Crystal & Space group & System & Theory & Remark & Result \\
\hline
aqueous conversion of [La(H3SiO4)(H2O)7]²⁺ (square antiprismatic, singlet, ligand bound by 1 O, protonated at O ×3) to [La(H3SiO4)(H2O)5]²⁺ (octahedral, singlet, ligand bound by 1 O, protonated at O ×3) & - & balanced by liquid water; ligand, in any protonation state: silicate & ωB97M-V/SMD//B3LYP-D4 with no outer waters & not checked against measurements & standard Gibbs energy change (ΔG°, 25 °C) 13.9 kJ/mol \\
Al1 Ru1 & Pm-3m & ledge along [010] on the (100) surface terminated by the Al layer, vicinal (501), terrace width = 14.9 Å, step height = 1 layer, unreconstructed, minimum-energy edge termination (PBEsol, midpoint μ), CN_min = 6 (Al), Al excess vs bulk + terraces = 0.5 atoms/period, site: Al with CN = 12, r_cut = 3.09 Å & PBEsol & - & atomic shift from the bulk-truncated position perpendicular to the vicinal plane (positive toward the vacuum) -0.08 angstrom; average bond length change relative to bulk -1.3 % \\
Cl on O's site in a stack of monoclinic HfO2(001) between Ti3AlC(001) electrodes & - & 2.2 Å from the electrode's outer plane at interface 1, at a site bonded to 2 Hf + 1 Ti, 7.5×10¹³ per cm² & PBEsol & one site in one model; the defect moves or rebonds away from this site; not checked against measurements & E_f at the electrode's E_F (Cl2 and O2 molecule references) 3.81 eV \\
bare Ru(0001) surface & - & surface Ru atom (bonded to 9 Ru, and to C and W of the adsorbate; level with the adsorbate-free surface's top heavy atom) beside intact adsorbed W(CO)6, θ = 0.99 nm⁻² & r2SCAN ΔSCF on r2SCAN+rVV10 geometries & its lab check passed, but had no case like this; at best metastable, as a reacted form is lower & Ru 3d5/2 core-level binding energy relative to E_F (calibrated against one experimental peak) 279.68 eV; Ru 3d5/2 binding energy shift relative to the substrate peak -0.32 eV; Ru 3d5/2 initial-state shift vs. the substrate line -0.40 eV; Ru 3d5/2 core-level shift from the substrate line (final-state part only) 0.08 eV \\
gaseous InCl2(AsH3) & - & name: (arsine)dichloroindium & r2SCAN-D4//ωB97X-D3(BJ) & not checked against measurements & vertical IP 8.14 eV; adiabatic IE 7.13 eV; vertical EA 2.11 eV; adiabatic EA 3.00 eV; vertical photodetachment energy of the anion 3.57 eV \\
bare (110) face of NiAl & - & surface Al atom (bonded to 6 Ni and 2 Al, and to Cl of the adsorbate; 0.2 Å above the adsorbate-free surface's top heavy atom) beside intact adsorbed AlMe2Cl, θ = 1.08 nm⁻² & PBEsol ΔSCF on r2SCAN+rVV10 geometries & its lab check passed, but had no case like this & Al 2p3/2 binding energy shift relative to the substrate peak 0.44 eV \\
the reaction CH3CH2CH2CH3* → CH3CH2CH2CH2* + H* on Pt(111) & - & - & rev-vdW-DF2 & this method missed its lab check & activation energy (E_a) relative to the adsorbed reactant state 0.66 eV; apparent activation energy relative to the gas-phase reactant 0.10 eV \\
La-doped wurtzite AlN with La on 16.7% of cation sites, filling adjacent (0001) planes one after another & - & unstressed, Al40La8N48 simulation cell, polarization switching of 48 f.u. along the lowest unconstrained path identified & r2SCAN+rVV10 & the saddle is unconfirmed & average volume per cation in the transition-state structure 23.90 Å^3; axial ratio c/a of the saddle-point configuration 1.658; theoretical bandgap (at the transition state) 1.90 eV \\
insertion channel of the gas-phase SiH2 + SiH(CH3)3 reaction leading to CH3SiH2SiH(CH3)CH3 & - & - & transition-state theory with Eckart tunneling on CCSD(T)//ωB97X-D3(BJ) & the same calculation in ωB97M-V missed its lab check on rates; may be far slower at low pressure & log₁₀ of the rate coefficient in cm³ molecule⁻¹ s⁻¹ at 100 °C in the high-pressure limit -21.2; log₁₀ of the rate coefficient in cm³ molecule⁻¹ s⁻¹ at 200 °C in the high-pressure limit -19.7; log₁₀ of the rate coefficient in cm³ molecule⁻¹ s⁻¹ at 300 °C in the high-pressure limit -18.6; log₁₀ of the rate coefficient in cm³ molecule⁻¹ s⁻¹ at 400 °C in the high-pressure limit -17.9 \\
one B atom replacing one Si atom 0.4 Å under the Si-terminated (021) face of ZrSi2 & - & axes c < a < b, B relaxes off the site & r2SCAN+rVV10 on rescaled rev-vdW-DF2 geometries & the same calculation in rev-vdW-DF2 missed its lab check on pure metals & ΔE_sub (B from BH3(g) − 3/2 H2(g), Si to Si(s)) 0.25 eV; impurity segregation energy, E(this site) − E(same site type 5.3 Å deep) -0.65 eV \\
the first intermediate in the aqueous cleavage of the Si-O bond of Si(OH)3-OGe(OH)3 (a cluster model of SiGe's oxide) by HF with H3O⁺ & - & 3 further explicit waters, etchant at 1 mol/L, its parts already together, associative path; at this point: adduct & B3LYP-D4/C-PCM & - & Si(central)–O(leaving) bond length 1.804 angstrom; interatomic distance between Si and F in the new bond 1.717 angstrom; ∠(new bond, bond to LG) 179 degrees \\
C & Fd-3m & substitutional Cu dopant (Cu_C), charge state -1, 2 unpaired electrons, free-carrier scattering neglected, defect concentration 1 × 10²⁰ cm⁻³, T = 300 K, RTA & HSE06 (partly with r2SCAN force constants) + T-matrix and Boltzmann transport & the same calculation in r2SCAN missed its lab check on dopants that give free carriers; leaves out scattering by the defect's spin or reorientation; rough, as its spin state depends on the k-points & frequency below which phonons contribute 50% of κ_L 6.7 THz; phonon MFP at 50% thermal conductivity accumulation 170 nm \\
SiCl(CH3)3 + Si(NH2)(OSiH3)3 → Si(CH3)3(NH2) + SiCl(OSiH3)3 transition state (gas phase) & - & singlet path, step 1 of 2; second reactant: a molecular model of an amino group on oxide; surface modeled: silicon oxynitride & ωB97X-D3(BJ) & - & d(Si–Cl) for the bond broken by the reaction 2.43 angstrom; Si-Cl MBO (bond broken on reaction) 0.61; d(Si–N) for the bond broken by the reaction 1.78 angstrom; Si-N MBO (bond broken on reaction) 0.98; r_Si–N (bond formed during the reaction) 2.02 angstrom; Si-N Mayer bond order (bond formed by the reaction) 0.65 \\
bare (100) face of TiN & - & tetrakis(dimethylamido)hafnium adsorbed on a full inhibitor layer of 3-hexyne (bound by hexyne → C6H9* + ½ H2; 2.8 per nm²), 1.78 nm² surface unit cell & r2SCAN+rVV10 & not checked against measurements; its electronic state is in doubt & energy of molecular adsorption, with negative values meaning bound -0.73 eV \\
O at the Ru/TiN coincidence phase boundary, (0001) plane of Ru against the Ti-terminated (111) plane of TiN & - & areal solute density 1/1.01 nm⁻², commensurate 16:13 surface cells, θ = 13.9°, ε(TiN) = 0.3%, 0.3% & RPBE & not checked against measurements; an idealized interface, with no sites tried inside the TiN & lowest segregation energy, referenced to an interstitial site in bulk Ru (negative values favour segregation) -3.43 eV \\
threefold-coordinated Ga atom with one dangling bond and three N neighbours, near the interface between SiO2 and the polar faces of Al0.25Ga0.75N & - & 0.6 Å into the Al0.25Ga0.75N from interface 1, the metal face, (0001), of Al0.25Ga0.75N against SiO2, total charge +1, reaction: Ga-H + H on an anion → bare Ga + H2 & HSE06 & one path at one site in one model; the reactants have a lower arrangement; not checked against measurements & E_IS relative to isolated DB⁰ + H2(g) + h⁺ at the Al0.25Ga0.75N VBM -3.08 eV \\
reaction cyclo[CH(SiCl)CHCHCHCH]* → cyclo[CH(Si)CHCHCHCH]* + Cl* on Si-terminated hexagonal MoSi2(10-11) & - & - & rev-vdW-DF2 & this method missed its lab check & activation energy (E_a) relative to the adsorbed reactant state 0.30 eV \\
As1 Ta1 & I4_1md & unsupported 0.52-nm-thick nanosheet with (100) faces, made, 3 ML thick & r2SCAN & not checked against measurements & per-atom excess energy E_exc vs. bulk (0 K) 1.033 eV per atom; excess energy per unit nominal surface area at 0 K 2.46 J/m^2 \\
In2 La1 Pd1 & Cmcm & r²SCAN geometry, a < c < b setting & HSE06 + Boltzmann transport with a constant mean free path & the same calculation in r2SCAN missed its lab check; a component's sign depends on the scattering that is assumed & low-field Hall coefficient R_0 for H ∥ a at T = 295 K 1.96 ×10⁻¹⁰ m³/C; low-field ordinary Hall constant at 295 K for a field applied along the b direction (positive if hole-like) 3.74 ×10⁻¹⁰ m³/C; ordinary weak-field Hall coefficient at 295 K with the field along the c axis (negative for electron-like carriers) 0.005 ×10⁻¹⁰ m³/C; low-field ordinary Hall constant at 295 K, averaged over field directions (positive if hole-like) 1.90 ×10⁻¹⁰ m³/C \\
In1 Lu1 Pd1 & P-62m & - & TASK & not checked against measurements & Sharvin conductance per unit area through the (0001) plane 0.628 ×10¹⁵ S/m²; Sharvin conductance per unit area through the (10-10) plane 0.331 ×10¹⁵ S/m²; Sharvin conductance per unit area through the (11-20) plane 0.339 ×10¹⁵ S/m²; Sharvin conductance per unit area through the (10-11) plane 0.610 ×10¹⁵ S/m²; ballistic conductance per area, mean over all planes 0.481 ×10¹⁵ S/m² \\
bare W(110) surface & - & N atom (in C6H17N3Si; bonded to 2 C and Si) of reacted SiH(NMe2)3 (split into C6H18N3Si (on W) and H (on W)), θ = 0.88 nm⁻² & r2SCAN on r2SCAN+rVV10 geometries & other products may be lower & ground-state QTAIM charge of N -1.54 e \\
gaseous MnCp⁺ & - & sextet, cation of: (cyclopentadienyl)manganese & ωB97X-D3(BJ) & - & charge on the Mn atom from Hirshfeld population analysis (HPA) 0.83 e; Hirshfeld partial charge on the cyclopentadienyl (Cp) ligand 0.17 e; net Hirshfeld spin population at the Mn site 4.63; Hirshfeld spin population on the Cp ligand 0.37 \\
the reaction AlCl3I* → AlCl3* + I* on Al/Sc-terminated Al3Sc(111) & - & - & RPBE//rev-vdW-DF2 & - & activation energy (E_a) relative to the adsorbed reactant state 0.23 eV \\
beta-Si3N4 & P63/m & Ir on Si's site, net spin 1 μB at charge -2 and 0 μB at charge -3, in a metastable form at charge -2 & HSE06 & the spin is unsure & E(-2/-3) - E_VBM 4.21 eV; E_CBM - E(-2/-3) 1.56 eV \\